Calculated properties

[r2SCAN] AgZnGa in I4mm: EFG V_zz (Ga) = -6.50 ×10²¹ V/m², asymmetry parameter η of the Ga EFG tensor = 0.00, Ga quadrupolar coupling magnitude = 26.9 MHz, highest pure quadrupole resonance frequency of gallium = 13.4 MHz
[r2SCAN] ZrTaSb in I4/mmm: real part of the dielectric function at 633 nm = 4.4, imaginary permittivity ε″ at 633 nm = 25
[r2SCAN+rVV10] NiAu3Bi8 in R-3: unscreened plasma energy of the conduction electrons = 4.84 eV, lowest principal unscreened plasma frequency = 4.77 eV, lowest plasmon energy ħω_pl = 14.30 eV, negative of the ratio of the real to the imaginary part of the permittivity at 633 nm = 0.43, solar-weighted absorptance of an optically thick sample = 30 %, daylight transmission at 10 nm thickness = 14 %
[HSE06] YBaIO6 in P312, #149: calculated VBM–CBM gap = 4.17 eV
[r2SCAN] HfMgF6 in R-3, #148: ab-plane hole mass = 6.0 m₀, hole effective mass along [001] = 5.6 m₀
[r2SCAN] La3Au2 in P4/mbm: La 5d projected DOS at the Fermi level (states/eV per La atom) = 1.31, La 4f projected DOS at the Fermi level (states/eV per La atom) = 0.13, Au 5d projected DOS at the Fermi level (states/eV per Au atom) = 0.078
[r2SCAN] Ni6CoTa in P4/mmm, #123: cell volume per atom = 11.4 Å³/atom
[r2SCAN] Sn2Ni8Ge in Immm, #71: 4s orbital population per Ge atom (occupied states) = 1.5, germanium 4s band centre (filled states only, Fermi level at zero) = -9.89 eV, 4p orbital population per Ge atom (occupied states) = 3.2, germanium 4p band centre (filled states only, Fermi level at zero) = -4.39 eV